tetragonal BaWO4 / HSE06 with spin-orbit coupling where it matters, over all directions / mean electron effective mass 2.28 electron masses
Ga3SiCN3 (space group Pmn21) / r2SCAN, without spin-orbit coupling, over all directions / mean electron effective mass 0.28 electron masses
Li2CdGeS4 (space group Pmn21) / DFT (r2SCAN) / mean electron effective mass 0.31 electron masses
orthorhombic SrSnO3 (space group Pnma) / r2SCAN, without spin-orbit coupling, over all directions / mean electron effective mass 0.37 electron masses
Mg2GeO4 (space group Fd-3m) / r2SCAN+rVV10 / mean electron effective mass 0.36 electron masses
ScInO3 (space group R3c) / HSE06 with spin-orbit coupling where it matters, over all directions / mean electron effective mass 0.40 electron masses
NaScHfO4 (space group Pmc21) / r2SCAN+rVV10 / mean electron effective mass 1.48 electron masses
Ba2Bi2O5 (space group P21/c) / HSE06 with spin-orbit coupling where it matters, over all directions / mean electron effective mass 0.61 electron masses
ordered SrZr0.75Ti0.25O3 (space group P-1) / r2SCAN+rVV10 / mean electron effective mass 0.87 electron masses
Sr3CdS4 (space group P-43m) / r2SCAN, without spin-orbit coupling, over all directions / mean electron effective mass 0.34 electron masses
corundum-type Mg4Ta2O9 (space group P-3c1) / HSE06 with spin-orbit coupling where it matters, over all directions / mean electron effective mass 1.39 electron masses
Mg5SeS4 (space group I4/mmm) / DFT (r2SCAN) / mean electron effective mass 0.36 electron masses
PrHfSbO6 (space group P312) / HSE06 with spin-orbit coupling where it matters, over all directions (remark: without spin-orbit coupling) / mean electron effective mass 0.49 electron masses
ilmenite-type ZnGeO3 (space group R-3) / DFT (r2SCAN) / mean electron effective mass 0.25 electron masses
ordered Sr0.25Ca0.75O (space group Pm-3m) / r2SCAN, without spin-orbit coupling, over all directions / mean electron effective mass 0.57 electron masses
InV3O9 (space group P21/m) / HSE06 with spin-orbit coupling where it matters, over all directions / mean electron effective mass 1.45 electron masses